ωB97X-D3(BJ) gives the product complex of the gas-phase reaction Hf(CH3O)(MeCp)2(CH3) + HOSiH2OSiH2OH → Hf(OSiH2OSiH2OH)(CH3O)(MeCp)(CH3) + MeCpH (singlet; path: direct proton transfer from the second OH; second reactant: a molecular model of a pair of neighbouring silanols; surface modeled: silica; MeCpH: 1-methylcyclopentadiene) a Hf-C distance (bond that the reaction breaks) of 4.12 Å, a Hf-C Mayer bond order (bond that the reaction breaks) of 0.00, a H-O distance (shorter bond that the reaction breaks) of 3.20 Å, a H-O Mayer bond order (shorter bond that the reaction breaks) of 0.00, a H-O distance (longer bond that the reaction breaks) of 3.56 Å and a H-O Mayer bond order (longer bond that the reaction breaks) of 0.00.